As measured, FeSr2O3 (phase not stated) has an ordered moment of 3.1 μB (for Fe). At the HSE06 level, FeSr2O3 in Immm shows a largest sphere-integrated Fe moment magnitude of 3.40 μ_B.
According to r2SCAN+rVV10, Cs2Te3 in Cmc21 has a single-crystal elastic constant C11 of 24.6 GPa, a single-crystal elastic constant C12 of 10.9 GPa, a single-crystal elastic constant C13 of 7.8 GPa, a single-crystal elastic constant C22 of 22.8 GPa, a single-crystal elastic constant C23 of 8.3 GPa and a single-crystal elastic constant C33 of 22.2 GPa.
At the r2SCAN + SOC level, Ba7H12F2 in P-6 shows a band gap Eg including spin-orbit coupling (r2SCAN) of 3.76 eV.
At the r²SCAN level, IrV in Cmmm shows a V–V nearest-neighbor distance of 2.51 angstrom and a NN V–Ir separation of 2.56 angstrom.
At the r²SCAN level, CoGe4 in I4/mmm shows a small-sphere absorption in water over the 400–700 nm range of 9.5 μm²/μm³ and a small-sphere absorption in water over the 700–1350 nm range of 4.4 μm²/μm³.
At the r²SCAN level, SrIrV2O8 in P-3m1 shows a total magnetic moment per atom of 0.00 Bohr magnetons per atom.
When CaCO3 (R-3c) is measured, the bulk modulus is 74 GPa (calcite). At the r²SCAN level, calcite CaCO3 shows a bandgap pressure coefficient αP of 21.1 meV/GPa, a calculated V(dE_g/dV) of -1.67 eV, a calculated volume deformation potential of the minimum direct band gap of -0.78 eV and a bulk modulus of 79.4 GPa.
According to r²SCAN, ZnNi4Sc in F-43m has a spectral position of the reflectivity minimum of 390 nm and a dip reflectance of 42 %.